Computed values

BaLaCu2Sn2 (#164); r²SCAN; formation energy -0.56 eV per atom